{"compound": "subsurface interstitial O under the Cu(100) surface", "system": "the most weakly bound atom of an adsorbed layer of 5.1 O atoms/nm² (3 per cell), with the others left on the surface, most stable site 2.15 to 4.3 Å deep", "method": "r2SCAN+rVV10 on rescaled rev-vdW-DF2 geometries", "remark": "the same calculation in rev-vdW-DF2 missed its lab check on pure metals", "relative energy vs. surface O [eV]": 1.95}